tungsten-doped β-Ga2O3 (C2/m) at a doping level of 9.5×10²⁰ cm⁻³ (2.5% of the gallium sites), dopants: neutral and periodic, site neighbors: 6 O, lattice: undoped r2SCAN, SOC: off | r2SCAN (remark: not checked against measurements; one dopant per cell can't show mixed charge states; dopant states pin the Fermi level, so the carrier count is an estimate) | n/ND 0.20
Ge-site-doped SiGe (F-43m) with 2.2×10²⁰ Sb atoms per cm³ (0.926% of that sublattice), ordered-alloy model without spin-orbit coupling, periodic arrangement of neutral dopant atoms, undoped bulk r2SCAN cell dimensions | r2SCAN (remark: not checked against measurements) | n/ND 1
Zr-doped InGaZnO4 (R3m, 25% of Zn sites substituted, 3.1×10²¹ cm⁻³), Ga and Zn ordered into separate layers, periodic impurities in the neutral charge state, lattice vectors from r2SCAN before doping, SOC off | LAK on r2SCAN geometries (remark: not checked against measurements) | n/ND 2
In2O3 (Ia-3) with Nb on 6.25% of the In sites (1.9×10²¹ cm⁻³), periodic array of neutral dopants, site beside 6 O, at the undoped r2SCAN lattice, site symmetry 2, no spin-orbit coupling | r2SCAN (remark: not checked against measurements; another form is close in energy, and other methods may prefer it; one dopant per cell can't show mixed charge states) | n/ND 1
Ge (Fd-3m) with Te on 1.56% of the Ge sites (6.8×10²⁰ cm⁻³), periodic array of neutral dopants, at the undoped r2SCAN lattice, no spin-orbit coupling, conduction band edge taken at L | r2SCAN (remark: not checked against measurements) | n/ND 2
P42/mnm phase of SnO2 in which tungsten substitutes for 3.12% of the tin atoms (8.6×10²⁰ dopants per cm³), periodic dopants in charge state q = 0, undoped lattice parameters from r2SCAN, w/o SOC | r2SCAN (remark: not checked against measurements; one dopant per cell can't show mixed charge states) | n/ND 1
In-site-doped InAs (F-43m) with 6.6×10²⁰ Sn atoms per cm³ (3.7% of that sublattice), ordered doping with neutral centers, lattice parameters constrained to undoped r2SCAN+rVV10 values, excluding spin-orbit coupling | TASK on r2SCAN geometries (remark: not checked against measurements) | n/ND 1
GaN (P63mc) with Sn on 6.25% of the Ga sites (2.7×10²¹ cm⁻³), periodic array of neutral dopants, at the undoped r2SCAN lattice, no spin-orbit coupling | r2SCAN (remark: not checked against measurements) | n/ND 1